Simulation summary

CaAl2O4 (P21/m), Hg substituting for Al (site 2 of 2), 1 in 16; r2SCAN meta-GGA (remark: doubtful: two programs disagree under PBEsol); substitutional energy: 11.2 eV
hexagonal Ti3GeN2 (P6_3/mmc), V_Ge^× defect, 48-atom host supercell; HSE06 hybrid DFT; density of states within about 0.4 eV of the Fermi energy: 0.364 states/eV per atom
monoclinic MgMn2Cl6 (C2/m), ultrathin sheet, 1-layer; rVV10 (remark: not the ground state); electron affinity (EA): 4.7 eV
tetragonal NbMo8 (I4/mmm), Nb_Mo^× defect (next to 8 Mo), 27-atom host supercell; rev-vdW-DF2; density of states within about 0.4 eV of the Fermi energy: 0.616 states/eV per atom
B20 NiSi(0 0 1) surface (P2_13), film thickness 6.7 Å; DFT (PBEsol); surface energy: 1.1 J m⁻²
rhombohedral Cd7S2Te5 (R3m), V_Cd^× defect (site 3 of 7), 42-atom host supercell; r2SCAN meta-GGA; calculated energy separation between the highest filled and lowest empty states: 0.000 eV
Fe7Ga (I4/mmm), neutral Ga vacancy, 32-atom cell, Ga-rich; r2SCAN+rVV10 (remark: doubtful: it includes the strain energy of another functional's geometry); defect formation enthalpy ΔHf: 3.0 eV
trigonal Ca2CdO3(10-10) surface (P-3m1), film thickness 5.9 Å; rSCAN; VBM depth below vacuum: 5.0 eV
Zr6FeGa2 (P-62m); DFT-LDA; density of states within about 0.4 eV of the Fermi energy: 1.097 states/eV per atom
cubic Ti2CrIr(1 1 0) surface (Fm-3m), film thickness 6.4 Å; PET-OMat-S (machine-learned potential); surface energy: 2.3 J m⁻²
trigonal Zr3Co8In (P3m1), Hf_Zr defect (next to 12 Co and 4 Zr), 11.1% Hf doping; SOGGA11; density of states within about 0.4 eV of the Fermi energy: 1.327 states/eV per atom; spin polarisation in the vicinity of the Fermi level: -16.18 %; net spin magnetisation per cell: 10.29 μB; largest local magnetic moment (spin contribution): 0.550 μB
orthorhombic In5N2As3 (Imm2); WC; density of states within about 0.4 eV of the Fermi energy: 0.064 states/eV per atom
monoclinic CdHgZn8Se6Te4 (C2); DFT (PBEsol); electron effective mass: 0.06 m₀
B2Al8P2SbAs7 (Pm); MACE-MPA-0 (machine-learned potential); volume: 22 A^3/atom
Zr2Ti4VN7 (Imm2), C substituting for N (site 2 of 7), 7.14% C; HSE06 hybrid DFT; density of states within about 0.4 eV of the Fermi energy: 0.344 states/eV per atom
Cu2GeTe3 (Imm2), (010) surface, 18.8 Å film; HSE12s; calculated bandgap: 0.0 eV